DFT results

1. Cd1 Pb4 Se2 Te3 in R3m, #160: MACE-MPA-0 (machine-learned potential) energy of formation -0.45 eV per atom
2. Ag5 Mg1 Sr1 in I4̄m2, #119: OFR2 (remark: doubtful: it includes the strain energy of another functional's geometry) energy of formation -0.19 eV per atom
3. Hf1 In1 Se2 in R3̄m, #166: SevenNet-l3i5 (machine-learned potential) energy of formation -0.95 eV per atom
4. TaMo3CN3 in P3m1: r2SCAN meta-GGA (remark: doubtful: it includes the strain energy of another functional's geometry) energy of formation -0.25 eV per atom